First-principles data

Compound & Case & Functional & Remark & Quadrupole coupling C_Q of ⁶⁷Zn [MHz] \\
\hline
low-density a-InGaZnO$_{4}$ (ρ = 5.24 g/cm³) & Zn atom (bonded to 4 O; 2.73 Å from the defect) at interstitial H (charge +1; as a hydroxyl; nearest metals In at 2.6 Å, Zn at 2.7 Å, Zn at 2.7 Å, Zn at 2.7 Å and Ga at 3.3 Å) & LAK on r²SCAN geometries & such values missed their lab check; a learned potential made the glass & 33.0 \\
In-Zn-O in the amorphous phase (In:Zn at. ratio 1:3) & Zn atom (bonded to 4 O; 2.92 Å from the defect) at an O vacancy (charge 0; the missing O was bonded to 2 In and 2 Zn; nearest metals Zn at 1.6 Å, Zn at 1.8 Å, In at 1.9 Å, In at 2.8 Å and Zn at 2.9 Å) & HSE06 on r²SCAN geometries & such values missed their lab check; a learned potential made the glass & 35.3 \\